DFT results

Q: What does r2SCAN+rVV10 give for the reaction B-O + H2S → B-SH + H-O of one molecule with one B-O bond in borophosphosilicate glass (Si₂₈B₆P₄O₇₅, B:P:Si = 3:2:14) (reactant state with the molecule adjacent to one representative 1.35 Å bond, target B linked to 3 O, leaving-group O linked to 1 B and 1 Si at 142° to that bond) (remark: the glass is a bond-switching model)?
A: The Bader charge on the attacked B atom is 2.43 e, the Bader charge of the leaving oxygen is -1.62 e, the net Bader charge on the reacting molecule's S is 0.13 e and the atoms-in-molecules (AIM) net charge of the transferred hydrogen is -0.06 e.

Q: What does r2SCAN+rVV10 give for the reaction B-N + HBr → B-Br + H-N of one molecule with one B-N bond in amorphous SiBCN with 8% H (modelled as Si28B24N54C8H10) (at one 1.43 Å bond picked as typical, with the attacked B bonded to 2 N and 1 C, and the leaving N to 2 B and 1 Si at angles of 107° and 120° to the bond, with the molecule beside it, before it reacts) (remark: the glass is a bond-switching model)?
A: The Bader charge on the attacked B atom is 2.12 e, the Bader charge of the leaving nitrogen is -2.24 e, the net Bader charge on the reacting molecule's Br is -0.38 e and the atoms-in-molecules (AIM) net charge of the transferred hydrogen is 0.28 e.